Calculated properties

| Formula | Symmetry | Method | Atomic volume [A^3/atom] |
|---|---|---|---|
| LaNaOTe | P4/nmm | HSE | 23.8 |